Computed values

O3* → O2* + O* on Ru(0001) already carrying 2.9 × 10¹⁴ PF3/cm² (simulation cell of 1.02 nm² in the surface plane) was studied in rev-vdW-DF2 (remark: this method missed its lab check on clean surfaces' barriers; no saddle was found on the path), where its E_max of the proposed path vs. gas-phase reactant equals -0.08 eV.
ferroelectric orthorhombic Hf0.5Zr0.5O2 (space group Pca21) with 1.56% of the anion sites occupied by S (fully relaxed Hf16Zr16O63S supercell, one special quasi-random structure) was studied in r²SCAN+rVV10, where its average clamped static dielectric constant equals 23.4, its static relative permittivity εr along the long axis a at constant strain equals 20.6, its static relative permittivity εr along the b axis at constant strain equals 25.3 and its εcc(0) at fixed strain, c being the polar axis equals 24.2.
Within HSE06 on r²SCAN geometries, a Ga atom (bonded to 4 O; 2.96 Å from the defect) at an O vacancy holding one H (charge +1; as H on metal; the missing O was bonded to 1 Ga and 3 Zn; nearest metals Zn at 2.0 Å, Zn at 2.0 Å, Ga at 2.1 Å, Zn at 2.1 Å and Ga at 3.2 Å) in amorphous oxide of Ga and Zn in the atomic ratio 1:1 (remark: such values missed their lab check; a learned potential made the glass; the sign means little, as η is near 1) is found to have a ⁷¹Ga C_Q of 5.2 MHz.
Be on Ga's site in wurtzite GaN [P63mc] (charge 0, spin 1/2, about C3v symmetry, nucleus: Ga with 4 N at 1.93 to 1.95 Å, 1.94 Å from the atom with the most spin, mean of 3 alike) was studied in r²SCAN on HSE06 geometries (remark: the isotropic part lacks core polarization; in a test radical the isotropic part was over 25% off the all-electron value), where its ⁶⁹Ga isotropic hyperfine coupling equals -96.3 MHz and its ⁶⁹Ga anisotropic hyperfine parameter b (A∥ = a + 2b) equals -0.46 MHz.
alpha-tungsten monoboride (monocrystalline with (100) top facet, current flow along [010], zero surface specularity) was studied in r²SCAN + a Boltzmann size-effect model (remark: not checked against measurements; its bulk resistivity comes from a calculation that missed its lab check), where its 295 K resistivity of a 5 nm-thick film equals 24.3 μΩ-cm, its 295 K resistivity of a 10 nm-thick film equals 18.8 μΩ-cm and its 295 K resistivity of a 20 nm-thick film equals 15.9 μΩ-cm.
Within DFT (PBEsol), layered hexagonal (held flat) GaN with In on 16.7% of the cation sites (clamped to the wurtzite phase's (0001) plane at +2% biaxial strain, one quasi-random Ga40In8N48 cell) (remark: the same calculation in HSE06 missed its lab check) is found to have a theoretical VBM–CBM gap (counting any defect levels) of 1.2 eV.
Within r²SCAN+rVV10, a lone Al atom adsorbed on Cu(111) with both in-plane lattice constants expanded by 3% is found to have a closest Cu separation at the diffusion saddle point (lowest-barrier hop) of 2.33 angstrom, a Δz from the clean surface's topmost atom, at the saddle point of the hop with the lowest activation energy of 1.78 angstrom, a QTAIM (Bader) charge at the saddle point of the lowest-barrier hop of 0.85 e and an abs(μ_spin) on the adatom (Hirshfeld, easiest-hop saddle) of 0.00 Bohr magnetons.
Within PBEsol ΔSCF on r²SCAN+rVV10 geometries, a C atom (bonded to 2 O and C, and to O of the surface) of intact adsorbed acetic acid on hydroxylated α-Al2O3(1-102) substrate with 4.1 × 10¹⁴ terminal and 4.1 × 10¹⁴ bridging OH groups per cm² (surface coverage 0.82 nm⁻²) (remark: not checked against measurements; a bond of the surface opens) is found to have a C 1s core-level shift with respect to C bound to 2 O and another C in gaseous AcOH of -0.72 eV.
The reaction Si-O + HCl → Si-Cl + H-O of one molecule with one Si-O bond in B/P co-doped amorphous silica (3 B and 2 P per 14 Si, Si28B6P4O75 supercell) (for one representative 1.6 Å Si–O bond, attacked Si coordinated by 4 O, leaving O by 2 Si, Si–O–Si angle 138°) was studied in PBE0-D3(BJ) on r²SCAN+rVV10 geometries (remark: not checked against measurements; the glass is a bond-switching model), where its ΔE(free molecule + empty glass → pre-reaction complex) equals -0.39 eV.
Interstitial W (W_i) diffusion in cubic yttria (path: the lowest for long-range travel, charge +2) was studied in r2SCAN meta-GGA (remark: the supercell may bias an open shell's anisotropy; not checked against measurements), where its migration barrier at a hydrostatic volumetric strain of -1.5% equals 2.496 eV, its migration barrier at a hydrostatic volumetric strain of +1.5% equals 2.348 eV, its Em at -2% biaxial (001) in-plane strain, most favourable orientation equals 2.392 eV, its Em at +2% biaxial (001) in-plane strain, most favourable orientation equals 2.176 eV, its lowest migration barrier over all orientations with uniaxial stress along [110] giving -1% strain equals 2.373 eV and its lowest migration barrier over all orientations with uniaxial stress along [110] giving +1% strain equals 2.323 eV.
the reaction Ti(CH3)2Cp2* + H* → Ti(CH3)Cp2* + CH4* on Si/Ti-terminated Ti5Si3(0001) was studied in harmonic transition-state theory on r²SCAN+rVV10//rev-vdW-DF2 (remark: the same calculation in rev-vdW-DF2 missed its lab check on barriers; run without spin, with rev-vdW-DF2's change with spin added; the program warned about an electronic state), where its log10 of the forward rate constant in s⁻¹ at 200 °C, per site at unit coverages equals -13.2, its log10 of the forward rate constant in s⁻¹ at 300 °C, per site at unit coverages equals -8.3 and its log10 of the forward rate constant in s⁻¹ at 400 °C, per site at unit coverages equals -5.0.
One chlorine atom captured by a single vacancy in cubic elemental silver [Fm-3m, No. 225] (Cl coordinated by 12 Ag, vacancy formation energy included, Cl from HCl releasing H2) was studied in RPBE on rescaled r²SCAN geometries (remark: not checked against measurements), where its E_sol (no ZPE) equals 1.27 eV and its energy of dissolution (r2SCAN ZPVE included) equals 1.25 eV.
Within r2SCAN meta-GGA, the Pt_Si–H complex near the Si(001)/SiO2 interface (3.6 Å from interface 1 on the Si side) (remark: one site in one model; not checked against measurements) is found to have a dissociation energy for release of a free H atom, defect charge q = +1 in both initial and final states of 2.48 eV, a dissociation energy for release of a free H atom, defect charge q = 0 in both initial and final states of 2.30 eV, a dissociation energy for release of a free H atom, defect charge q = -1 in both initial and final states of 2.50 eV, a dissociation energy for release of a free H atom, defect charge q = -2 in both initial and final states of 2.39 eV, a BE relative to gas-phase atomic H (EF − EV = 0 in Si, positive = favorable binding) of 2.35 eV and a H binding energy with respect to the isolated atom, Fermi energy at the centre of the Si band gap (positive if binding is favourable) of 2.30 eV.
Within PBEsol ΔSCF on r²SCAN+rVV10 geometries, a C atom (in C12H33HfN4; bonded to 2 H, N and C; one of 4 alike) of reacted Hf(NEtMe)4 (turned into C12H33HfN4 (with H from the slab, on Ga and O)) on amorphous InGaZnO4 surface at a coverage of 6.9 OH per nm² (surface coverage 0.43 nm⁻²) (remark: its lab check passed, but had no case like this; one small patch, and a learned potential made the glass; the surface is metastable, as it has a lower form; other products may be lower) is found to have a C 1s binding energy (referenced to the vacuum level of the adsorbate-free surface, calibrated to one measured line) of 290.31 eV.
gaseous IrHCl (name: chlorohydridoiridium) was studied in G0W0@ωB97X-D3(BJ)//ωB97X-D3(BJ) (remark: not checked against measurements), where its vertical ionization energy from occupied level 1 (counted from the HOMO, degenerate levels as one) equals 9.0 eV, its vertical ionization energy from occupied level 2 (counted from the HOMO, degenerate levels as one) equals 9.4 eV, its vertical ionization energy from occupied level 3 (counted from the HOMO, degenerate levels as one) equals 9.6 eV, its vertical ionization energy from occupied level 4 (counted from the HOMO, degenerate levels as one) equals 10.2 eV, its vertical ionization energy from occupied level 5 (counted from the HOMO, degenerate levels as one) equals 10.5 eV and its vertical ionization energy from occupied level 6 (counted from the HOMO, degenerate levels as one) equals 12.1 eV.
the intermediate in the aqueous cleavage of the Sn-O bond of Sn(OH)3-OZn(OH)(H2O)2 (a cluster model of an oxide of In, Ga, Zn or Sn, such as IGZO or ITO) by HF (3 further explicit waters, etchant at 1 mol/L, a path on which the metal first binds the new group; at this point: with the bond whole and a new group other than water on the metal) was studied in ωB97M-V/SMD//B3LYP-D4, where its Wiberg bond index of the Sn–O bond to the leaving group equals 0.43, its central Sn atomic charge (IAO) equals 1.96 e, its leaving O atom charge (IAO) equals -0.99 e and its new-bond Sn–F Wiberg index equals 0.42.